| compound | case | method | remark | energy difference between the substitutional Zn–vacancy pair on Cu sites and the most stable state of Zn there [eV] | excess energy of interstitial or interstitialcy Zn over the most favorable Zn state there [eV] |
|---|---|---|---|---|---|
| Zn diffusion along the coincidence interface of Cu(111) with Al-terminated α-Al2O3(0001) | matched at 13:4 surface cells, rotated by 13.9°, Al2O3 strained by -4.2% and -4.2% | r²SCAN | this method missed its lab check; an idealized interface; metastable, as the host can rebuild around the defect; the cell's two interfaces act on each other across the thin layer | 0.14 | 0.71 |